Computed values

PBEsol with ACBN0's U's gives MnTl3O4 (P6_3) an average ACBN0 Hubbard U on the p orbitals of the most electronegative anion of 6.0 eV. PBEsol with ACBN0's U's gives Co3AlO6 (R3) an average ACBN0 Hubbard U on the p orbitals of the most electronegative anion of 6.5 eV. PBEsol with ACBN0's U's gives VTl3Se4 (I-43m) an average ACBN0 Hubbard U on the p orbitals of the most electronegative anion of 3.4 eV.